Computed values

As2 Bi1 La4 Sb1 (P2/m), neutral H in an interstitial position, supercell size: 32 atoms, reference: pure elements; GGA-PBEsol; defect formation energy: 0.28 eV
Mg2PtGaO6 (R3), neutral Ga-on-Pt antisite, 40-atom cell, from the pure elements; HSE (remark: doubtful: it includes the strain energy of another functional's geometry); defect formation energy: -1.47 eV
As1 Ga6 In2 P7 (Cm), neutral Ga-on-P antisite defect (site 2 of 5), supercell size: 32 atoms, reference: pure elements; r²SCAN (remark: doubtful); defect formation energy: 2.14 eV
Mo3S3I (R-3), neutral I vacancy, 28-atom cell, from the pure elements; vdW-DF-C09 (remark: doubtful: it includes the strain energy of another functional's geometry); defect formation energy: 3.74 eV